Calculated properties

Task: estimate the PBEsol result for CsRbFeH4 (I-4m2).
Answer: volume 22 Å³/atom

Task: estimate the HSE12 result for Hf₂Nb₁₆C₁₅ (P1) (far pair) (remark: doubtful: it includes the strain energy of another functional's geometry).
Answer: interaction energy of the pair (negative for attraction) 0.143 eV

Q: What does PET-OMat-S (machine-learned potential) give for the (1 0 0) facet of tetragonal CsAuBr₃ perovskite (I4/mmm) (15.3 Å film)?
A: The surface energy is 0.1 J/m2.

Task: estimate the HSE06 result for YAl2InN4 (P2/m).
Answer: computed band gap 2.7 eV

Task: estimate the HISS result for TaRu3Si2 (P4/mmm).
Answer: density of states within about 0.4 eV of the Fermi level 0.374 states/eV per atom

Q: What does PBEsol give for BaYPt2P2 (P-3m1) (remark: without LO-TO splitting)?
A: The highest zone-center phonon frequency is 314 cm-1.

Task: estimate the MACE-MPA-0 (machine-learned potential) result for In incorporated on the Pt sublattice (In_Pt) (next to 6 Te) in mitrofanovite Pt₃Te₄ (R-3m) (1 in 12).
Answer: substitution energy 1.0 eV

Q: What does PBEsol give for the (11-20) facet of W₄Mo₃ (R3m) (6.7 Å film)?
A: The density of states within about 0.2 eV of the Fermi level is 0.901 states/eV per atom.

Q: What does r2SCAN give for the (10-10) facet of GaAl₂C (P6₃/mmc) (10.6 Å film)?
A: The mean distance to the nearest neighbour is 2.169 Å, the distance between the film's outermost nuclei is 9.049 Å and the shortest distance between two atoms is 1.994 Å.

Q: What does r2SCAN give for RuIr₄Co₃ (P4/mmm)?
A: The lattice constant a is 2.686 Å, the lattice constant c is 14.46 Å, the density is 16.66 g/cm³, the mean distance to the nearest neighbour is 2.610 Å and the shortest distance between two atoms is 2.592 Å.

Task: estimate the r2SCAN result for the (0 1 0) facet of Ta₂NbAsP₂ (Amm2) (10.0 Å film).
Answer: work function 4.3 eV

Task: estimate the r2SCAN result for Mg₃Pd₄Al₂ (P-3m1).
Answer: density of states within about 0.2 eV of the Fermi level 0.350 states/eV per atom

Q: What does PBEsol give for BaPtZnIn (R3m)?
A: The volume is 26 Å³/atom.

Task: estimate the HSE06 result for the (1 1 0) facet of ThNiSi (I4₁md) (4.3 Å film).
Answer: ionization energy 3.2 eV

Q: What does r2SCAN give for the (100) surface of Cd4ZnTe5 (I-4) (15.2 Å film)?
A: The electron affinity is 4.1 eV.

Task: estimate the HSE06 result for the (100) surface of BaAg2SiSe2Te2 (C2) (11.0 Å film) (remark: doubtful: the cells may differ in a second way, such as a distortion that only some of them made, so their differences needn't come from the stated change).
Answer: ionization energy 5.6 eV